Computed values

Formula & Case & Theory & Remark & Solution energy (taking up corundum and giving off monoclinic HfO2) [eV per Al] & Change on doping in the vacuum-level step (face near the dopants minus far face) [eV] \\
\hline
unsupported 6-cation-layer HfO2 (-111) slab cleaved from the monoclinic P21/c phase & 2 Hf of the second cation layer replaced by Al, with 1 O vacancy, per 44 Å² cell, no adsorbates & LDA on r²SCAN+rVV10 geometries & not checked against measurements & 1.170 & -0.27 \\